crystal	symmetry	system	functional	remark	result
tetragonal Hf₃TaRh₂(110) slab	#123	6.9 Å thick film	DFT (PBEsol)	-	N(E) within ~0.2 eV of E_F 1.014 states/eV per atom
tetragonal LaIrSiN	#129	P on the N site (P_{N}), substituted fraction x = 1/8	optB88-vdW	-	N(E) within ~0.4 eV of E_F 0.285 states/eV per atom
Pb4S2SeTe	R-3m	(10-10) surface, 6.2 Å film	r2SCAN+rVV10	-	theoretical direct band gap 0.636 eV
In6Al2PtO8	Fm-3m	-	MVS	doubtful	hole effective mass m_h* harmonically averaged over directions 1.595 m0
tetragonal NiAuSn₄(101) slab	#123	14.9 Å thick film	PET-OMat-S (machine-learned potential)	-	specific surface energy 0.4 J/m2
RuRh3Co2	P3m1	(11-20) surface, 6.6 Å film	HISS	-	theoretical VBM–CBM gap 0.0 eV
orthorhombic VPd₅(010) slab	#65	5.7 Å thick film	r2SCAN meta-GGA	-	work function Φ 4.7 eV
rhombohedral Ca₃Pd₂	#148	neutral Pd antisite on the Ca site (Pd_{Ca}) (14-fold site), Ca-rich limit, 30-atom supercell	PET-OMat-S (machine-learned potential)	-	ΔE_f 1.9 eV
monoclinic ordered Cd₀.₅Hg₁.₅GeTe₄	#5	-	PET-MAD-S 1.6 (machine-learned potential)	-	S-wave velocity of the polycrystalline material 1.339 km s⁻¹; Debye temperature from elastic wave velocities 135.7 K
tetragonal CdAl₂Te₄	#111	neutral He interstitial (Heᵢ), supercell size: 28 atoms	HSE06 hybrid DFT	-	theoretical largest eigenvalue gap in the neighborhood of the Fermi level 2.223 eV; theoretical gap between the highest occupied and lowest unoccupied levels 2.223 eV
rhombohedral CaMgP₂Se₆	#146	-	r2SCAN+D3(BJ)	-	theoretical VBM–CBM gap 2.5 eV
tetragonal ZrCuGe₂	#129	Pd on the Cu site (Pd_{Cu}), substituted fraction x = 1/8	SG4	-	N(E) within ~0.4 eV of E_F 0.416 states/eV per atom
triclinic Sc₅GeSe₅	#2	neutral vacancy on the Se sublattice (V_{Se}) (site 1 of 3), supercell size: 33 atoms	r2SCAN+rVV10	-	N(E) within ~0.4 eV of E_F 0.384 states/eV per atom
NiSn3	P63/m	-	TM	-	N(E) within ~0.2 eV of E_F 0.380 states/eV per atom
tetragonal HfSnO₄	#119	neutral vacancy on the O sublattice (V_{O}) (next to 1 Hf and 2 Sn), supercell size: 30 atoms	BEEF-vdW	-	theoretical largest eigenvalue gap in the neighborhood of the Fermi level 1.598 eV; theoretical gap between the highest occupied and lowest unoccupied levels 1.598 eV
tetragonal Sr₂Pt₄AlGe₃	#115	-	r2SCAN meta-GGA	-	N(E) within ~0.4 eV of E_F 0.507 states/eV per atom